First-principles data

Calculations on MoTiC2 (space group R-3m) with DFT (r2SCAN) yield an electronic DOS in a window of about ±0.2 eV centered on the Fermi energy of 0.316 states/eV per atom and a mean magnitude of the group velocity on the Fermi surface of 5.451 10⁵ m/s.